r2SCAN shifted to the HSE06 gap predicts that NaLi2GaSb2 (Pmc21, No. 26) has a refractive index na at 589 nm of 4.30, an index of refraction along b at a wavelength of 589 nm of 4.39 and a nc(589 nm) of 4.39. r2SCAN+rVV10 shifted to the HSE06 gap gives Sr2Sb2S5 (P21/c, No. 14) an index of refraction along b at a wavelength of 589 nm of 2.62, an index of refraction at 589 nm along a principal axis tilted 39° from a of 2.66 and a refractive index (589 nm, 19° from c) of 2.86. r2SCAN+rVV10 shifted to the HSE06 gap gives TlSrTbBr6 (P-31c, No. 163) an ordinary-ray index of refraction at a wavelength of 589 nm of 1.90 and a nc(589 nm) of 1.88. r2SCAN+rVV10 shifted to the HSE06 gap predicts that PdAs2F8 (C2/m, No. 12) has a refractive index (589 nm, 16° from c) of 1.53, an index of refraction at 589 nm along a principal axis tilted 15° from a of 1.69 and an index of refraction along b at a wavelength of 589 nm of 1.79. r2SCAN shifted to the HSE06 gap gives K3TiOF5 (Cm, No. 8) an index of refraction along b at a wavelength of 589 nm of 1.47, a refractive index (589 nm, 21° from c) of 1.47 and an index of refraction at 589 nm along a principal axis tilted 55° from a of 1.60. In the lab, CaMnSiO4 (Pnma) shows a refractive index of 1.735 (glaucochroite, at 589 nm, greatest principal value) and a refractive index of 1.736 (glaucochroite, at 589 nm, greatest principal value). r2SCAN+U shifted to the HSE06 gap predicts that CaMnSiO4 (Pnma) has a refractive index na at 589 nm of 1.72, an index of refraction along b at a wavelength of 589 nm of 1.73 and a nc(589 nm) of 1.73. r2SCAN+U shifted to the HSE06 gap predicts that Cr4OF11 (P1, No. 1) has a real part of the refractive index at 589 nm with the electric field 55° off the b axis of 1.68, a refractive index (589 nm, 38° from c) of 1.68 and a real part of the refractive index at 589 nm with the electric field 43° off the b axis of 2.14. r2SCAN shifted to the HSE06 gap predicts that CdHf(PO4)2 (C2/m, No. 12) has an index of refraction along b at a wavelength of 589 nm of 1.70, a refractive index (589 nm, 33° from c) of 1.74 and an index of refraction at 589 nm along a principal axis tilted 30° from a of 1.76. r2SCAN+U shifted to the HSE06 gap predicts that MgNi2O3 (Immm, No. 71) has a refractive index na at 589 nm of 2.04, an index of refraction along b at a wavelength of 589 nm of 2.09 and a nc(589 nm) of 2.04. r2SCAN+rVV10 shifted to the HSE06 gap gives Tl3TeCl7 (Cm, No. 8) a refractive index approximately perpendicular to (001) at a wavelength of 589 nm of 2.20, an index of refraction along b at a wavelength of 589 nm of 2.26 and an index of refraction at 589 nm along a principal axis tilted 3° from a of 2.34. r2SCAN+rVV10 shifted to the HSE06 gap predicts that LiVP2Se6 (C2) has a refractive index (589 nm, 34° from c) of 2.67, an index of refraction at 589 nm along a principal axis tilted 17° from a of 2.97 and an index of refraction along b at a wavelength of 589 nm of 3.10. r2SCAN+rVV10 shifted to the HSE06 gap gives Ba5As4 (Cmce, No. 64) a refractive index na at 589 nm of 3.65, an index of refraction along b at a wavelength of 589 nm of 3.50 and a nc(589 nm) of 3.74. When Sb2S3 (Pnma) is measured, the refractive index is 4.49 (stibnite, at 589.3 nm, lower of two directional values) and the refractive index is 4.49 (stibnite, single crystal, at 589 nm, smaller of two measured principal indices). r2SCAN+rVV10 shifted to the HSE06 gap gives stibnite antimony(III) sulfide (Pnma, No. 62) a refractive index na at 589 nm of 3.56, an index of refraction along b at a wavelength of 589 nm of 4.54 and a nc(589 nm) of 4.36. r2SCAN shifted to the HSE06 gap+SOC gives Cs3Al2Bi3 (P21/m, No. 11) a n(589 nm) for E ⊥ bc of 3.40, a nc(589 nm) of 3.65 and an index of refraction along b at a wavelength of 589 nm of 3.75. r2SCAN+rVV10 shifted to the HSE06 gap predicts that ordered Rb1.5Li0.5PaS3 (C2/m, No. 12) has a refractive index along c* at a wavelength of 589 nm of 2.14, a refractive index na at 589 nm of 2.25 and an index of refraction along b at a wavelength of 589 nm of 2.25. r2SCAN+U shifted to the HSE06 gap predicts that InTiF4 (C2/c) has a RI at 589 nm (almost normal to the bc plane) of 1.80, an index of refraction along b at a wavelength of 589 nm of 1.85 and a refractive index (589 nm, 3° from c) of 1.95.